DFT results

A H_i× center in monoclinic MnCs2Te2 (#15) (30-atom cell, from the pure elements) was studied in r2SCAN+rVV10 (remark: doubtful: it includes the strain energy of another functional's geometry), where its energy of formation equals 1.02 eV. Within PBE, a (111)-oriented film of Al (about 12 Å thick, with In for the outermost Al) is found to have a work function of 3.61 eV.